First-principles data

amorphous InGaZnO4 (cooled at 3 K/ps), O atom (bonded to 3 Ga; 3.21 Å from the defect) at an O vacancy holding one H (charge +1; as H on metal; the missing O was bonded to 2 In and 1 Zn; nearest metals Zn at 2.1 Å, In at 2.1 Å, In at 2.1 Å, Ga at 3.0 Å and Zn at 3.5 Å) by HSE06 on r2SCAN geometries (remark: such values missed their lab check; a learned potential made the glass) → quadrupole coupling C_Q of ¹⁷O 6.38 MHz